Simulation summary

DFT (r2SCAN) run on In4CdP4Se in R3m finished: volumetric mass density = 4.887 g/cc, average nearest-neighbor distance ⟨d_NN⟩ = 2.554 Å, lattice parameter a = 4.195 Å, c-axis lattice parameter = 51.82 Å, mean distance between the cadmium site and the 4 closest atoms = 2.629 Å
DFT (PBEsol) run on InIrS in Pmn2_1 (remark: without LO-TO splitting) finished: top zone-centre optical mode = 414 cm-1